DFT results

Task: estimate the harmonic transition-state theory on r2SCAN+rVV10//rev-vdW-DF2 result for the elementary step *RuCl2(CO)3 + *SiCl3 → *RuCl(CO)3 + *SiCl4 on the Ru–Si-terminated RuSi(110) surface (CsCl structure) (remark: the same calculation in rev-vdW-DF2 missed its lab check on barriers; only an estimate, as no saddle converged; further bonds break past the saddle).
Answer: log10 of the forward rate constant in s⁻¹ (200 °C, per site at unit coverages) 4.3, log10 of the forward rate constant in s⁻¹ (300 °C, per site at unit coverages) 6.0, log10 of the forward rate constant in s⁻¹ (400 °C, per site at unit coverages) 7.2 and log10 of the backward rate constant in s⁻¹ (300 °C, per site at unit coverages) 13.1

Q: What does harmonic transition-state theory on rev-vdW-DF2 give for the reaction Cu(P(CH3)3)(acac)* → Cu(P(CH3)3)* + acac* on Cu(111) (acac: acetylacetonate) (remark: this method missed its lab check on barriers)?
A: The log10 of the forward rate constant in s⁻¹ (200 °C) is 9.1, the log10 of the forward rate constant in s⁻¹ (300 °C) is 9.7, the log10 of the forward rate constant in s⁻¹ (400 °C) is 10.2, the log10 of the backward rate constant in s⁻¹ (300 °C, per site at unit coverages) is 12.2 and the log10 of the reaction probability per collision from the gas (300 °C) is 0.0.

Q: What does harmonic transition-state theory on r2SCAN+rVV10//rev-vdW-DF2 give for loss of one H atom from adsorbed CHOH to the surface, forming HCO* and H*, on Si-terminated Mo3Si(110) (remark: the same calculation in rev-vdW-DF2 missed its lab check on barriers)?
A: The log10 of the forward rate constant in s⁻¹ (200 °C) is 7.2, the log10 of the forward rate constant in s⁻¹ (300 °C) is 8.3, the log10 of the forward rate constant in s⁻¹ (400 °C) is 9.0 and the log10 of the backward rate constant in s⁻¹ (300 °C, per site at unit coverages) is 7.4.

Q: What does harmonic transition-state theory on rev-vdW-DF2 give for SiCl3CH3(ads) → CH3(ads) + SiCl3(ads) on Si-terminated t-MoSi2(112) (remark: this method missed its lab check on barriers; a lower path, on which other bonds change too, may exist)?
A: The log10 of the forward rate constant in s⁻¹ (200 °C) is -5.5, the log10 of the forward rate constant in s⁻¹ (300 °C) is -2.5, the log10 of the forward rate constant in s⁻¹ (400 °C) is -0.3, the log10 of the backward rate constant in s⁻¹ (300 °C, per site at unit coverages) is -11.6 and the log10 of the reaction probability per collision from the gas (300 °C) is -15.1.

Q: What does harmonic transition-state theory on r2SCAN+rVV10//rev-vdW-DF2 give for the reaction CF3CO* → CF3* + CO* on Rh(111) precovered with 6.0 O per nm² (1.01 nm² cell) (remark: the same calculation in rev-vdW-DF2 missed its lab check on clean surfaces' barriers; the layer rearranges into a higher form than its reference, and a lower one may exist; the slab's lower magnetic state isn't used)?
A: The log10 of the forward rate constant in s⁻¹ (200 °C) is -4.2, the log10 of the forward rate constant in s⁻¹ (300 °C) is -0.9, the log10 of the forward rate constant in s⁻¹ (400 °C) is 1.4 and the log10 of the backward rate constant in s⁻¹ (300 °C, per site at unit coverages) is -11.0.

Task: estimate the harmonic transition-state theory on rev-vdW-DF2 result for cleavage of the Al–N(CH3)2 bond in adsorbed Al(N(CH3)2)(CH3), yielding Al(CH3)* + N(CH3)2*, on Al/Sc-terminated Al3Sc(111) (remark: this method missed its lab check on barriers; the saddle has no imaginary mode on a rigid slab).
Answer: log10 of the forward rate constant in s⁻¹ (200 °C) 6.1, log10 of the forward rate constant in s⁻¹ (300 °C) 7.4, log10 of the forward rate constant in s⁻¹ (400 °C) 8.3 and log10 of the backward rate constant in s⁻¹ (300 °C, per site at unit coverages) 10.1

Task: estimate the harmonic transition-state theory on rev-vdW-DF2 result for the elementary step Mo(CO)6* → Mo(CO)5* + CO* on Mo(110) at an H precoverage of 4.6 nm⁻² (cell cross-section 1.75 nm^2) (remark: this method missed its lab check on clean surfaces' barriers; may be too fast, as any rise to the separated fragments isn't counted).
Answer: log10 of the forward rate constant in s⁻¹ (200 °C) 11.7, log10 of the forward rate constant in s⁻¹ (300 °C) 11.9, log10 of the forward rate constant in s⁻¹ (400 °C) 12.0 and log10 of the reaction probability per collision from the gas (300 °C, if the layer doesn't block it) 0.0

Q: What does harmonic transition-state theory on r2SCAN+rVV10//rev-vdW-DF2 give for BC* → B* + C* on NbSi2(10-12) (Si-terminated) (remark: the same calculation in rev-vdW-DF2 missed its lab check on barriers; the saddle has no imaginary mode on a rigid slab; the surface itself rearranges; the barrier may be too low, as DFT didn't follow the whole path)?
A: The log10 of the forward rate constant in s⁻¹ (200 °C) is -2.4, the log10 of the forward rate constant in s⁻¹ (300 °C) is 0.3, the log10 of the forward rate constant in s⁻¹ (400 °C) is 2.2 and the log10 of the backward rate constant in s⁻¹ (300 °C, per site at unit coverages) is 4.6.

Q: What does harmonic transition-state theory on RPBE//rev-vdW-DF2 give for the surface reaction MoF2(ads) + H(ads) → MoF(ads) + HF(ads) on Mo/N-terminated β-Mo2N(001)?
A: The log10 of the forward rate constant in s⁻¹ (200 °C, per site at unit coverages) is -2.9, the log10 of the forward rate constant in s⁻¹ (300 °C, per site at unit coverages) is 0.1, the log10 of the forward rate constant in s⁻¹ (400 °C, per site at unit coverages) is 2.3 and the log10 of the backward rate constant in s⁻¹ (300 °C, per site at unit coverages) is 11.0.

Q: What does harmonic transition-state theory on RPBE//rev-vdW-DF2 give for the reaction NiCp(NO)* + H* → Ni(NO)* + CpH* on Si-terminated NiSi2(111) (remark: a much lower path may exist)?
A: The log10 of the forward rate constant in s⁻¹ (200 °C, per site at unit coverages) is 0.2, the log10 of the forward rate constant in s⁻¹ (300 °C, per site at unit coverages) is 2.7, the log10 of the forward rate constant in s⁻¹ (400 °C, per site at unit coverages) is 4.4 and the log10 of the backward rate constant in s⁻¹ (300 °C, per site at unit coverages) is -1.4.

Task: estimate the harmonic transition-state theory on RPBE//rev-vdW-DF2 result for the reaction AlH3Br* + WBr4* → WHBr4* + AlH2Br* on W(110) (remark: the path may rise further; only an estimate, as no saddle converged; a reactant or product has no intact minimum).
Answer: log10 of the forward rate constant in s⁻¹ (200 °C, per site at unit coverages) 5.9, log10 of the forward rate constant in s⁻¹ (300 °C, per site at unit coverages) 7.0 and log10 of the forward rate constant in s⁻¹ (400 °C, per site at unit coverages) 7.8

Q: What does harmonic transition-state theory on optB88-vdW//rev-vdW-DF2 give for the reaction SiC* → C* + Si* on Si-terminated tetragonal WSi2(112) (remark: the same calculation in rev-vdW-DF2 missed its lab check on barriers; the surface itself rearranges)?
A: The log10 of the forward rate constant in s⁻¹ (200 °C) is 1.2, the log10 of the forward rate constant in s⁻¹ (300 °C) is 3.3, the log10 of the forward rate constant in s⁻¹ (400 °C) is 4.7 and the log10 of the backward rate constant in s⁻¹ (300 °C, per site at unit coverages) is 9.8.